- BaCu₂ (space group P6/mmm, No. 191): PBEsol ω_log 10.3 meV, λ_ep⟨(ħω)²⟩ 32 meV²
- BaSrSn2P2 (space group P4mm): PBEsol ω_log 8.1 meV, clean-limit London penetration depth 63 nm, intrinsic coherence length ξ_0 625 nm, superconducting gap variation over the Fermi surface 79 %, λ_ep⟨(ħω)²⟩ 76 meV²
- Au2TlPb3 (space group P-4m2): PBEsol ω_log 5.0 meV, clean-limit London penetration depth 39 nm, intrinsic coherence length ξ_0 314 nm, superconducting gap variation over the Fermi surface 9 %, λ_ep⟨(ħω)²⟩ 35 meV²
- Sr₂ZnSi₃ (space group Imm2, No. 44): PBEsol ω_log 16.9 meV, clean-limit London penetration depth 67 nm, intrinsic coherence length ξ_0 608 nm, superconducting gap variation over the Fermi surface 76 %, λ_ep⟨(ħω)²⟩ 228 meV²
- NbBeZn (space group Imma, No. 74): PBEsol ω_log 25.6 meV, λ_ep⟨(ħω)²⟩ 230 meV²
- CaAlSi (space group P6₃/mmc, No. 194): PBEsol ω_log 12.7 meV, clean-limit London penetration depth 59 nm, intrinsic coherence length ξ_0 149 nm, superconducting gap variation over the Fermi surface 84 %, λ_ep⟨(ħω)²⟩ 210 meV²
- CoCu2Be2 (space group I4/mmm): PBEsol ω_log 28.9 meV, λ_ep⟨(ħω)²⟩ 249 meV²
- Ba₂CdZn (space group Fm3̄m, No. 225): PBEsol ω_log 7.4 meV, clean-limit London penetration depth 50 nm, intrinsic coherence length ξ_0 1062 nm, λ_ep⟨(ħω)²⟩ 34 meV², clean-limit depairing current density 4 MA/cm²
- B19 MgCd: PBEsol ω_log 11.7 meV, λ_ep⟨(ħω)²⟩ 77 meV²
- CaSnH (space group P4/nmm, No. 129): PBEsol ω_log 9.6 meV, clean-limit London penetration depth 46 nm, intrinsic coherence length ξ_0 4854 nm, λ_ep⟨(ħω)²⟩ 117 meV²
- Zr3Cd (space group P4/mmm): PBEsol ω_log 13.2 meV, clean-limit London penetration depth 58 nm, intrinsic coherence length ξ_0 207 nm, superconducting gap variation over the Fermi surface 54 %, λ_ep⟨(ħω)²⟩ 133 meV²
- ThGeH (space group Cmcm, No. 63): PBEsol ω_log 18.0 meV, clean-limit London penetration depth 47 nm, intrinsic coherence length ξ_0 355 nm, superconducting gap variation over the Fermi surface 43 %, λ_ep⟨(ħω)²⟩ 925 meV²